Computed values

CsPd$_{9}$Ag$_{6}$S$_{2}$ [P$\bar{3}$, no. 147], (0001) surface by RPBE => H adsorption energy (RPBE) -0.07 eV
Pt10As3Te17 [P-1], (001) surface by RPBE => H adsorption energy (RPBE) -0.09 eV
Ni8Ir [I4/mmm], (301) surface by RPBE => H adsorption energy (RPBE) -0.43 eV, O adsorption energy (RPBE) 0.33 eV, ΔE_H* − ΔE_O* (RPBE) -0.76 eV
aluminum arsenide, (110) surface by RPBE => H adsorption energy (RPBE) 0.80 eV, OH adsorption energy using the revised PBE functional of Hammer, Hansen and Nørskov -0.20 eV, RPBE-calculated ΔE$_{ads}$(H) − ΔE$_{ads}$(OH) 1.00 eV